Simulation summary

compound & method & valence-band edge of LaRhO3 above that of Ge3N4 [eV] & conduction-band edge of LaRhO3 above that of Ge3N4 [eV] \\
\hline
LaRhO3 (001)/Ge3N4 (10-10) stack & r2SCAN+rVV10 with HSE06 band edges & -0.816 & -2.49 \\